Task: estimate the ωB97M-V/C-PCM//B3LYP-D4 result for the SiON wet-etch step in which H<sub>3</sub>PO<sub>4</sub> cleaves the Si-O bond of the model cluster Si(NH<sub>2</sub>)<sub>2</sub>(OH)-OSiH<sub>3</sub> in water (1 M etchant, 3 more waters treated explicitly, associative channel, distinct from the lowest-lying path found) (remark: this method missed its lab check).
Answer: Gibbs energy barrier at 25 °C (largest rise from the reactants or any minimum reached first) 73.9 kJ/mol

Task: estimate the r²SCAN result for B at an interstitial site (B<sub>i</sub>) in zircon-type ZrSiO<sub>4</sub> (in the lowest-lying minimum on its diffusion path) (remark: not checked against measurements).
Answer: relaxation volume (charge +3, Fermi level at the valence band top) 5.3 Å³ and relaxation volume (charge +3, Fermi level at the conduction band bottom) 18.5 Å³

Q: What does PBE0-D3(BJ)/SMD//B3LYP-D4 give for the aqueous cleavage of the Ga-O bond of Ga(OH)2(H2O)-OGa(OH)2(H2O) (a cluster model of Ga2O3) by two HF (3 further explicit waters, etchant at 1 mol/L, its parts already together, a path on which the metal first binds the new group) (remark: this method missed its lab check; the metal has fewer neighbors than in many solids, so may react far more easily than its film; the metal may hold too few waters; ωB97M-V's barriers on metals are below measured ones; forms with a further bridge, which can be much lower, were left out)?
A: The Gibbs energy barrier at 25 °C (largest rise from the reactants or any minimum reached first) is 42.0 kJ/mol and the log10 of the Eyring rate per bond in s⁻¹ (25 °C, 1 mol/L of preassociated etchant) is 5.4.

Task: estimate the ωB97M-V/SMD//B3LYP-D4 with no outer waters result for [Cd(NO<sub>3</sub>)<sub>2</sub>(H<sub>2</sub>O)<sub>4</sub>] in water (pentagonal bipyramidal, singlet, ligand bound by 3 O; ligand, in any protonation state: nitrate).
Answer: HOMO energy -10.316 eV, LUMO energy (may be a diffuse state) 0.444 eV, continuum solvation energy -179.2 kJ/mol and dipole moment 5.69 D

Q: What does r²SCAN + Boltzmann transport with a constant mean free path give for YHg3 (P63/mmc) (r2SCAN structure) (remark: not checked against measurements)?
A: The transverse orbital magnetoresistance Δρ/ρ (averaged over three axes, with field times mean free path at 100 T nm) is 2.3 %, the transverse orbital magnetoresistance Δρ/ρ (averaged over three axes, with field times mean free path at 1000 T nm) is 62 %, the longitudinal orbital magnetoresistance Δρ/ρ (averaged over three axes, with field times mean free path at 100 T nm) is 1.0 % and the longitudinal orbital magnetoresistance Δρ/ρ (averaged over three axes, with field times mean free path at 1000 T nm) is 19 %.

Q: What does r²SCAN on r²SCAN+rVV10 geometries give for Y on the Al site at the 180° domain boundary on the (10-10) plane in wurtzite AlN (IDB* in the zigzag orientation, -2% equibiaxial strain transverse to the polarization, 0 charge state, 92 Å² of boundary per defect, propagation restricted to a planar wall) (remark: not checked against measurements)?
A: The barrier for the wall to step through the defect (easier direction) is 4.095 eV, the barrier for the wall to step through the defect (harder direction) is 4.129 eV, the highest overall climb for the wall to pass the defect (easier direction) is 4.219 eV, the highest overall climb for the wall to pass the defect (harder direction) is 4.269 eV and the barrier for the same area of wall without the defect is 3.798 eV.

Q: What does PBE0-D3(BJ)//ωB97X-D3(BJ) give for the gas-phase dissociative ionization e⁻ + Cu(NH2)(acac) → Cu(NH2) + acac⁺ (rearranged) + 2 e⁻ (acac: acetylacetonato) (remark: not checked against measurements)?
A: The thermochemical threshold energy at 0 K is 11.69 eV.

Q: What does rev-vdW-DF2//r²SCAN+rVV10 give for CF<sub>4</sub> on fluorinated α-Al<sub>2</sub>O<sub>3</sub>(0001) with 15.3 bridging F/nm² (molecularly adsorbed at 0.73 per nm²) (remark: not checked against measurements)?
A: The adsorption energy (negative if bound) is -0.14 eV.

Task: estimate the r²SCAN+rVV10 result for the reaction Si-CH3 + NH3 → Si-NH2 + CH4 of one molecule with one Si-CH3 bond in organosilicate glass (SiCOH) with two methyl groups to three Si (modelled as Si27C18O45H54) (at one 1.83 Å bond picked for a low transition state, with the attacked Si bonded to 3 O and 1 C, and the leaving C to 3 H and 1 Si at angles of 110°, 110° and 112° to the bond, with the molecule beside it, before it reacts) (remark: the glass is a bond-switching model).
Answer: distance from the attacked Si to the leaving C 1.88 Å, distance from the attacked Si to the molecule's N 2.16 Å, distance from the molecule's N to the transferred H 1.02 Å and distance from the leaving C to the transferred H 2.68 Å

Q: What does r²SCAN+rVV10 give for a free-standing (010) slab of antipolar orthorhombic (Pbca) ZrO<sub>2</sub> with 6 cation layers (indices for (a, b, c) = (10.1, 5.3, 5.1) Å, substitutional NH on O sites, 2 per 51 Å² on each side) (remark: not checked against measurements)?
A: The mean bond length of N bound to 4 cations (at the surface) is 2.20 Å, the mean Bader charge of N bound to 4 cations (at the surface) is -1.71 e, the mean bond length of NH2 bound to 2 cations (at the surface) is 2.30 Å, the mean Bader charge of NH2 bound to 2 cations (at the surface) is -0.63 e, the mean bond length of O bound to 2 cations (at the surface) is 2.00 Å and the mean Bader charge of O bound to 2 cations (at the surface) is -1.25 e.

Task: estimate the LAK on r²SCAN geometries result for an In atom (bonded to 6 O; 3.81 Å from the defect) at an O vacancy holding two H (charge 0; as two H on metals; the missing O was bonded to 1 In, 1 Ga and 2 Zn; nearest metals Ga at 1.9 Å, Zn at 2.2 Å, In at 2.4 Å, Zn at 2.5 Å and Ga at 3.5 Å) in amorphous InGaZnO<sub>4</sub> quenched at 3 K/ps (remark: such values missed their lab check, which had only other elements; a learned potential made the glass).
Answer: quadrupole coupling C_Q of ¹¹⁵In -144 MHz

Task: estimate the rev-vdW-DF2 result for SiHOC(CH3)(CHC(CH3)(O)) adsorbed on Mo(321).
Answer: net Bader charge on the adsorbate -1.32 e, work function change on adsorption (one adsorbate per 1.11 nm²) -0.67 eV and highest harmonic wavenumber of the adsorbate 3075 cm-1

Q: What does rev-vdW-DF2 give for the elementary step AlClI<sub>2</sub>* + * → AlI<sub>2</sub>* + Cl* on Al<sub>3</sub>Ti(110) with Al termination (remark: this method puts whole depositions too far uphill)?
A: The reaction energy (each species adsorbed separately) is 0.12 eV.

Task: estimate the rev-vdW-DF2 result for the band of the rock of CH3 bonded to N (the higher in wavenumber of 2 such; 3 modes per cell) at the reacting site before the step O-H* + O-Hf(NEtMe)3* → (O)2Hf(NEtMe)2* + HNEtMe (earlier: Hf(NEtMe)4 binds at O-H and loses NEtMe as HNEtMe) on amorphous SiO<sub>2</sub> with 4.1 OH/nm² (cell covering 1.5 square nanometres) (remark: such values missed their lab check in r2SCAN+rVV10; one small patch, and a learned potential made the glass).
Answer: harmonic wavenumber (intensity-weighted mean) 1204 cm-1

Task: estimate the r²SCAN+rVV10 result for the etch step (*Si)2(*SiH)SiH + H2O(g) + H2O(g) → (*Si)2(*SiH)Si(OH) + H2(g) + H2O(g) (H2O replacing H, with a second H2O as the proton's relay) on Si(100) 2×1 with both atoms of every dimer bearing one H (simulation cell with a 1.18 nm² cross-section parallel to the surface).
Answer: length of the new Si-O bond in the product 1.66 Å

Q: What does DD-PBE0 give for interstitial H in amorphous In-Ga-Zn oxide (In:Ga:Zn = 5:1:3) (remark: a learned potential made the glass; not checked against measurements)?
A: The standard deviation over samples of the transition level (+1/-1, between each charge's most stable site, counting only the hydride at -1) is 0.17 eV.

Q: What does r²SCAN give for interstitial C at the coincidence interface of NiAl(110) with O-terminated α-quartz SiO2(0001) (one solute atom per 1.74 nm², matched at 15:8 surface cells, rotated by 30°, SiO2 strained by 2.9% and 0.8%) (remark: not checked against measurements; an idealized interface, with no sites tried inside the SiO2; the partner has distorted)?
A: The segregation energy from an interstitial site in bulk NiAl (negative if bound) (most stable site) is -2.41 eV.

Task: estimate the HSE06-D3(BJ)//r²SCAN+rVV10 result for the reaction HfCp2Me2 → HfC12H16* (in which its Hf-C bond parts; HfCp2Me2 = bis(cyclopentadienyl)dimethylhafnium) on a-MoO<sub>3</sub> with 4.1 OH/nm² (Mo native oxide model) (cell footprint 1.46 nm²) (remark: not checked against measurements; one patch of a glass that a learned potential made).
Answer: reaction energy (from the separated reactants to the adsorbed products) -3.88 eV

Q: What does LAK on r²SCAN geometries give for an O atom (neighbours Ga at 1.86 Å (which has 4 O), In at 2.10 Å (5 O), In at 2.11 Å (4 O); 3.51 Å from the defect) at an O vacancy (charge +1; the missing O was bonded to 1 In, 1 Ga and 2 Zn; nearest metals Zn at 1.8 Å, In at 2.0 Å, Zn at 2.3 Å, Ga at 2.5 Å and Zn at 3.2 Å) in amorphous In-Ga-Zn oxide (In:Ga:Zn = 1:1:2) (remark: a learned potential made the glass; it may ionize in a larger cell; this form is never the stable one in HSE06)?
A: The net s spin on the atom (in its PAW sphere) is 0.007 electrons and the net p spin on the atom (in its PAW sphere) is 0.046 electrons.

Q: What does r²SCAN ΔSCF give for the mean line of the regular O atoms 3 to 5.5 Å from the metal in the amorphous HfO2 in a stack of amorphous HfO2 between Pt(111) electrodes (remark: one small model of the interface; the stack has a lower, rebuilt form; the oxide's binding energies are probably too high)?
A: The core-level O 1s binding energy (from the Fermi level, calibrated to one measured line) is 529.63 eV.

Q: What does RPBE-D3//r²SCAN+rVV10 give for SiMe3Cl adsorbed on hydroxylated rutile SnO2(110), with 4.7 terminal OH and 4.7 bridging OH per nm² (molecularly adsorbed at 0.78 per nm²) (remark: not checked against measurements; depends on the slab's thickness)?
A: The adsorption energy (negative if bound) is -0.43 eV.

Q: What does r²SCAN give for Ru at an interstitial site (Ru<sub>i</sub>) in baddeleyite-type hafnia (in the lowest-lying minimum on its diffusion path) (remark: the supercell may bias an open shell's anisotropy; not checked against measurements)?
A: The lowest principal value of the elastic dipole (positive if it expands the crystal) (charge +1, Fermi level at the valence band top) is 4.4 eV, the middle principal value of the elastic dipole (positive if it expands the crystal) (charge +1, Fermi level at the valence band top) is 11.8 eV and the highest principal value of the elastic dipole (positive if it expands the crystal) (charge +1, Fermi level at the valence band top) is 17.0 eV.

Task: estimate the optB88-vdW//rev-vdW-DF2 result for the reaction SiH3OCH(CH2N(CH3)2)(CH3)* → dmap* + SiH3* on Si-terminated NiSi2(111) (dmap: 1-dimethylamino-2-propoxide) (remark: not checked against measurements).
Answer: reaction energy (each species adsorbed separately) -0.91 eV

Q: What does a collision-limit estimate on CCSD(T)//PBE0-D3(BJ) give for the gas-phase reaction S(OMe)2 → S(OMe) + OMe (remark: not checked against measurements)?
A: The log10 of an upper bound on the high-pressure rate constant in s⁻¹ (200 °C) is -10.6, the log10 of an upper bound on the high-pressure rate constant in s⁻¹ (300 °C) is -5.4 and the log10 of an upper bound on the high-pressure rate constant in s⁻¹ (400 °C) is -1.8.